Calculated properties

Formula, Symmetry, System, measured, Theory, Remark, Result
SnSiO4, "P2_1/c, No. 14", -, -, DFT-PBEsol, -, average volume per atom 10 Å3/atom
magnesium zinc selenide (MgZnSe2), "P6_3mc, No. 186", "(10-10)-oriented surface, film 3.6 angstroms in thickness", -, DFT-PBE, -, ionization energy 6.0 eV
Pd-Ru compound PdRu3, "Imm2, No. 44", -, -, DFT-PBEsol, -, E_form 0.2 eV/atom
CsCl-type CsI, Pm-3m, -, "band gap = 6.4 eV (B2 (CsCl type), at zero pressure)", PBE+D3(BJ), -, calculated VBM–CBM gap 3.7 eV
Pd6AlBBi, "P-6, No. 174", "neutral interstitial B, relative to the pure elements, supercell of 27 atoms", -, rev-vdW-DF2, doubtful: it includes the strain energy of another functional's geometry, formation energy 0.5 eV
HfSeTe, "P3m1, No. 156", "sheet, thickness of 3 layers", -, PBE+D3(BJ), -, cleaving energy 0.5 J m-2
Ga4As3N, "P-43m, No. 215", -, -, PBE+D3(BJ), doubtful: it includes the strain energy of another functional's geometry, mixing energy relative to GaN and GaAs in the F-43m structure 194.7 meV atom⁻¹
Sc3InN4, Pmmm, "neutral Li interstitial, 32-atom cell", -, AM05, doubtful, total spin moment per cell 0.003 μ_B; largest local spin magnetic moment μ_spin 0.000 μ_B
titanium platinum silicide (TiPtSi2), "Pmc2_1, No. 26", "(010)-oriented surface, film 9.4 angstroms in thickness", -, DFT (LDA), -, "near-Fermi-level density of states (DOS, window half-width ≈ 0.2 eV) 0.602 states/eV per atom"
In3As2Sb, "P1, No. 1", "neutral As on the Sb site (site 2 of 2), 24 atoms per supercell", -, DFT-PBEsol, -, calculated highest occupied to lowest unoccupied eigenvalue gap 0.000 eV
GeTe, -, "(11-20) film, ~13 Å thick, outermost Ge replaced by Cd", -, DFT-PBE, -, ionization energy 4.7 eV
tetragonal GeO2, -, "(101)-oriented surface, film 9.6 angstroms in thickness", -, PET-MAD-S 1.6 (machine-learned potential), -, specific surface energy 1.7 J m-2
iridarsenite (IrAs2), -, "(001)-oriented surface, film 11.4 angstroms in thickness", -, DFT-PBEsol, -, WF 4.8 eV
Nb-W compound NbW3, "P4/mmm, No. 123", "neutral missing W atom (next to 8 W), 32 atoms per supercell", -, DFT-PBEsol, -, average outward displacement of the defect's nearest neighbors -0.021 Å; largest host-atom relaxation distance 0.022 Å
Na3Cl2Br, "I4/mmm, No. 139", "(110)-oriented surface, film 8.6 angstroms in thickness", -, DFT-r2SCAN, -, ionization energy 6.8 eV
Si3Ge2Sn, "P3m1, No. 156", -, -, RPBE, -, "near-Fermi-level density of states (DOS, window half-width ≈ 0.4 eV) 0.096 states/eV per atom"
In2CTe, "R3m, No. 160", "(11-20)-oriented surface, film 3.9 angstroms in thickness", -, DFT-PBE, -, calculated Eg^dir 1.272 eV
scandium boride (ScB2), -, "(11-20) film, ~11 Å thick, outermost Sc replaced by Al", -, DFT-PBEsol, -, "near-Fermi-level density of states (DOS, window half-width ≈ 0.2 eV) 0.264 states/eV per atom"
Li2Mg3As2Se, P4/mmm, -, -, DFT-PBEsol, -, E_form -0.7 eV/atom
hafnium zirconium tantalum selenide (HfZrTaSe6), -, "neutral missing Se atom (next to 1 Hf and 2 Zr) in a sheet, relative to the pure elements, supercell of 27 atoms", -, DFT-PBEsol, -, formation energy 2.7 eV
tungsten titanium nitride (WTi7N8), "P-3m1, No. 164", "neutral O interstitial, 32 atoms per supercell", -, SCAN, -, "near-Fermi-level density of states (DOS, window half-width ≈ 0.4 eV) 0.419 states/eV per atom"
Ti-In compound TiIn, "P-6m2, No. 187", "(11-20)-oriented surface, film 9.3 angstroms in thickness", -, DFT-PBE, -, WF 3.8 eV
copper manganese antimonide (CuMnSb), "I-4m2, No. 119", "substitutional Ge on the Sb site, 1 in every 8 substituted", -, DFT-PBEsol, -, "near-Fermi-level density of states (DOS, window half-width ≈ 0.4 eV) 0.384 states/eV per atom; largest local spin magnetic moment μ_spin 3.809 μ_B"
calcium hafnium oxide (Ca6HfO8), "Fm-3m, No. 225", "neutral interstitial O, relative to the pure elements, supercell of 30 atoms", -, DFT-r2SCAN, doubtful: it includes the strain energy of another functional's geometry, formation energy 1.0 eV
hexagonal Na3Sb, P63/mmc, "(0001) surface, 4.7 Å film", "Na3Sb (hexagonal, Na3As type, P63/mmc): band gap = 1.1 eV (n-type)", DFT-HSE06, -, calculated VBM–CBM gap 1.1 eV
TiO2(B), "C2/m, No. 12", "(001)-oriented surface, film 19.0 angstroms in thickness", "bulk TiO2 (anatase, I41/amd): smallest direct gap = 3.5 eV", DFT-HSE06, -, calculated Eg^dir 4.218 eV
palladium nickel silicide (PdNiSi2), "P2_1/m, No. 11", "(010)-oriented surface, film 6.8 angstroms in thickness", -, SevenNet-l3i5 (machine-learned potential), -, specific surface energy 1.4 J m-2
molybdenum telluride (MoTe2), -, "neutral missing Mo atom in a sheet, 36 atoms per supercell", -, DFT (LDA), -, "near-Fermi-level density of states (DOS, window half-width ≈ 0.4 eV) 0.395 states/eV per atom"
Ti2CN, "R-3m, No. 166", "substitutional B on the N site, 1 in every 7 substituted", -, DFT-r2SCAN, -, substitution energy 2.9 eV
WTaTe4, P-6m2, "neutral Te vacancy (next to 3 W), 24-atom cell", -, r2SCAN+rVV10, doubtful, "near-Fermi-level density of states (DOS, window half-width ≈ 0.4 eV) 0.466 states/eV per atom"
Ge3Si3C2, "P3m1, No. 156", "neutral missing C atom (next to 3 Ge and 1 Si), 32 atoms per supercell", -, DFT-r2SCAN, -, "near-Fermi-level density of states (DOS, window half-width ≈ 0.4 eV) 0.136 states/eV per atom"
Sn2Ge2SSe3, "Pm, No. 6", "sheet, thickness of 2 layers", -, DFT (LDA), doubtful: the gap is so narrow that the bands may be crossed or inverted, calculated Eg^dir 0.346 eV